Simulation summary

gas-phase dissociative ionization e⁻ + aniline → Ph⁺ + NH2 + 2 e⁻
functional: CCSD(T)//ωB97X-D3(BJ)
thermodynamic threshold energy at 0 K: 12.63 eV

reaction SiOCl<sub>2</sub>(g) + e⁻ → SiOCl⁺(g) + Cl(g) + 2e⁻
functional: ωB97M-V//ωB97X-D3(BJ)
remark: not checked against measurements
thermodynamic threshold energy at 0 K: 13.62 eV

gas-phase dissociative attachment (e + CoI(CO) → CO + CoI⁻)
functional: PBE0-D3(BJ)//ωB97X-D3(BJ)
remark: not checked against measurements; a ground state's spin is unsure
thermodynamic threshold energy at 0 K: 0.35 eV

polar dissociation of an isolated HOI molecule to OH⁻ and I⁺ by electron impact
functional: PBE0-D3(BJ)//ωB97X-D3(BJ)
remark: not checked against measurements
thermodynamic threshold energy at 0 K: 10.73 eV

the gas-phase ion-pair formation e⁻ + CuCl → Cu⁺ + Cl⁻ + e⁻
functional: B2GP-PLYP-D3(BJ)//ωB97X-D3(BJ)
remark: not checked against measurements
thermodynamic threshold energy at 0 K: 7.97 eV

gas-phase electron-impact dissociative ionization SnH<sub>2</sub>I + e⁻ → SnH<sub>2</sub>⁺ (weakly bound complex) + I + 2e⁻
functional: B2GP-PLYP-D3(BJ)//ωB97X-D3(BJ)
remark: not checked against measurements
thermodynamic threshold energy at 0 K: 9.37 eV

the gas-phase dissociative ionization e⁻ + GaCl2Br → GaCl2⁺ + Br + 2 e⁻
functional: ωB97M-V//ωB97X-D3(BJ)
remark: not checked against measurements
thermodynamic threshold energy at 0 K: 11.59 eV

gas-phase dissociative ionization e⁻ + Hguan → (CH3)2CHNHC(N(CH3)2)NC(CH3)2⁺ + H + 2 e⁻, parent molecule: N,N'-diisopropyl-N'',N''-dimethylguanidine
functional: B2GP-PLYP-D3(BJ)//ωB97X-D3(BJ)
remark: this method's mean absolute error is over its lab check's limit
thermodynamic threshold energy at 0 K: 7.87 eV

reaction Al(SiH<sub>3</sub>)Cl<sub>2</sub>(g) + e⁻ → Al(SiH<sub>3</sub>)Cl⁺(g) + Cl(g) + 2e⁻
functional: PBE0-D3(BJ)//ωB97X-D3(BJ)
remark: not checked against measurements
thermodynamic threshold energy at 0 K: 11.75 eV

FeCl + Cl⁻ channel of DEA to gaseous FeCl<sub>2</sub>
functional: PBE0-D3(BJ)//ωB97X-D3(BJ)
remark: not checked against measurements; a ground state's spin is unsure
thermodynamic threshold energy at 0 K: 1.12 eV

the gas-phase dissociative ionization e⁻ + Si(nPr)(OMe)2 → Si(nPr)(OMe)⁺ + OCH3 + 2 e⁻
functional: CCSD(T)//ωB97X-D3(BJ)
remark: not checked against measurements
thermodynamic threshold energy at 0 K: 11.11 eV

gas-phase dissociative electron attachment e⁻ + InMe(iBu) → In(iBu) + CH3⁻
functional: ωB97M-V//ωB97X-D3(BJ)
remark: not checked against measurements
thermodynamic threshold energy at 0 K: 1.13 eV

formation of the TaS⁺/S⁻ ion pair in electron collisions with free TaS<sub>2</sub> molecules
functional: B2GP-PLYP-D3(BJ)//ωB97X-D3(BJ)
remark: not checked against measurements; a ground state's spin is unsure
thermodynamic threshold energy at 0 K: 10.85 eV

polar dissociation of an isolated Mo(C<sub>2</sub>H<sub>4</sub>)(CO)<sub>5</sub> molecule to Mo(C<sub>2</sub>H<sub>4</sub>)(CO)<sub>4</sub>⁻ and CO⁺ by electron impact
functional: ωB97M-V//ωB97X-D3(BJ)
remark: not checked against measurements
thermodynamic threshold energy at 0 K: 14.16 eV

formation of the Te(NCO)⁺/H⁻ ion pair in electron collisions with free TeH(NCO) molecules
functional: B2GP-PLYP-D3(BJ)//ωB97X-D3(BJ)
remark: not checked against measurements
thermodynamic threshold energy at 0 K: 10.64 eV

gas-phase ion-pair formation e⁻ + InMeI → InI⁺ + CH3⁻ + e⁻
functional: ωB97M-V//ωB97X-D3(BJ)
remark: not checked against measurements
thermodynamic threshold energy at 0 K: 9.39 eV

gas-phase dissociative electron attachment e⁻ + SnMe2(OMe) → SnMe2⁻ + OCH3
functional: r²SCAN-D4//ωB97X-D3(BJ)
remark: not checked against measurements
thermodynamic threshold energy at 0 K: 1.37 eV

WOF<sub>2</sub>⁻ formation by electron attachment to gas-phase WO<sub>2</sub>F<sub>2</sub> with loss of a neutral oxygen atom
functional: B2GP-PLYP-D3(BJ)//ωB97X-D3(BJ)
remark: not checked against measurements
thermodynamic threshold energy at 0 K: 5.75 eV

gas-phase dissociative electron attachment e⁻ + SeMe(iPr) → SeMe⁻ + iPr
functional: PBE0-D3(BJ)//ωB97X-D3(BJ)
remark: not checked against measurements
thermodynamic threshold energy at 0 K: 0.79 eV

the gas-phase dissociative ionization e⁻ + ZrO(OH) → ZrO⁺ + OH + 2 e⁻
functional: ωB97M-V//ωB97X-D3(BJ)
remark: not checked against measurements
thermodynamic threshold energy at 0 K: 11.78 eV

gas-phase dissociative electron attachment e⁻ + BMe3(AsH3) → BMe2(AsH3)⁻ (rearranged) + CH3
functional: ωB97M-V//ωB97X-D3(BJ)
remark: not checked against measurements
thermodynamic threshold energy at 0 K: 0.58 eV

gas-phase dissociative ionization e⁻ + YCl3(OMe2) → YCl3⁺ + Me2O + 2 e⁻
functional: PBE0-D3(BJ)//ωB97X-D3(BJ)
remark: not checked against measurements
thermodynamic threshold energy at 0 K: 11.77 eV

gas-phase dissociative electron attachment e⁻ + Ni(EtCp) → Ni⁻ + EtCp
functional: r²SCAN-D4//ωB97X-D3(BJ)
remark: not checked against measurements
thermodynamic threshold energy at 0 K: 1.66 eV

gas-phase dissociative ionization e⁻ + MgCl(OiPr) → Mg(OiPr)⁺ (rearranged) + Cl + 2 e⁻
functional: PBE0-D3(BJ)//ωB97X-D3(BJ)
remark: not checked against measurements
thermodynamic threshold energy at 0 K: 11.82 eV

ZrCl⁻ formation by electron attachment to gas-phase ZrHCl with loss of a neutral hydrogen atom
functional: B2GP-PLYP-D3(BJ)//ωB97X-D3(BJ)
remark: not checked against measurements; spin-contaminated
thermodynamic threshold energy at 0 K: 2.00 eV

gas-phase dissociative electron attachment e⁻ + MeCH=NH → CH3CNH + H⁻, parent molecule: ethanimine
functional: B2GP-PLYP-D3(BJ)//ωB97X-D3(BJ)
remark: not checked against measurements
thermodynamic threshold energy at 0 K: 3.44 eV

dissociative ionization of gaseous InH(OH) into In(OH) + H⁺ + 2 e⁻ by electron impact
functional: r²SCAN-D4//ωB97X-D3(BJ)
remark: not checked against measurements
thermodynamic threshold energy at 0 K: 14.63 eV

the gas-phase dissociative electron attachment e⁻ + As(OMe)2 → As(OMe) + OCH3⁻
functional: r²SCAN-D4//ωB97X-D3(BJ)
remark: not checked against measurements
thermodynamic threshold energy at 0 K: 1.48 eV

gas-phase electron-impact dissociative ionization HfF(OH)<sub>3</sub> + e⁻ → OH⁺ + HfF(OH)<sub>2</sub> + 2e⁻
functional: CCSD(T)//ωB97X-D3(BJ)
remark: not checked against measurements
thermodynamic threshold energy at 0 K: 18.64 eV

gas-phase dissociative ionization e⁻ + Ru(chd)(CO)3 → Ru(chd)(CO)2 + CO⁺ + 2 e⁻, chd: 1,3-cyclohexadiene
functional: ωB97M-V//ωB97X-D3(BJ)
remark: not checked against measurements
thermodynamic threshold energy at 0 K: 15.83 eV

WO<sub>2</sub> + H⁻ channel of DEA to gaseous WO<sub>2</sub>H
functional: CCSD(T)//ωB97X-D3(BJ)
remark: not checked against measurements; some of this molecule's thresholds have a large triples correction
thermodynamic threshold energy at 0 K: 2.52 eV

the gas-phase ion-pair formation e⁻ + AlCl2(NH2) → AlCl(NH2)⁺ + Cl⁻ + e⁻
functional: B2GP-PLYP-D3(BJ)//ωB97X-D3(BJ)
remark: not checked against measurements
thermodynamic threshold energy at 0 K: 8.80 eV